DFT results

According to PBEsol, BeCdZn2S4 (R3m) (+1.5% biaxial strain in the (0001) plane) has a calculated smallest direct gap of 1.755 eV.
According to PBEsol, SrPdMg (P-6m2) has a bulk modulus of 41 GPa.
According to LDA, HfZrCSe (P6_3mc) has a density of states within about 0.2 eV of the Fermi level of 0.193 states/eV per atom.
At the MACE-MPA-0 (machine-learned potential) level, Sn2Pb2CGe3 (Pmm2) (remark: without LO-TO splitting) shows a highest zone-center phonon frequency of 362 cm⁻¹.
At the SevenNet-0 (machine-learned potential) level, Ba2IrAuN (P4/mmm) shows a lowest optical phonon at the zone centre (negative if imaginary) of 29.81 cm⁻¹.
At the r2SCAN+rVV10 level, V2AlC (R-3m) shows a density of states within about 0.2 eV of the Fermi level of 0.873 states/eV per atom, a mean Fermi velocity of 2.467 10⁵ m/s and an energy relative to the P63/mmc structure of 101.6 meV/atom.
According to r2SCAN+rVV10, Ba2PdGe (R3m) has a volume of 38.5 Å³ per atom.
At the HSE06 level, Ga3AlP2As2 (P3m1) (+2.4% uniaxial strain along [1-100], other dimensions held) shows a calculated band gap of 1.61 eV.
At the MACE-MPA-0 (machine-learned potential) level, SnGe2SiS8 (P-4) (on the lattice of SnGe2SiSe8) shows a lowest optical phonon at the zone centre (negative if imaginary) of 36.30 cm⁻¹.
At the HSE06 level, AgNa2YCl6 (R3) (on the lattice of KNa2YCl6) shows a calculated smallest direct gap of 5.275 eV.
According to r2SCAN+D3(BJ)-ATM, In5AlN6 (Cmmm) has a formation energy of -0.13 eV per atom.
At the rMS-RPBEl level, Y3O4Br (P4/mmm) shows a mean electron effective mass of 0.46 electron masses.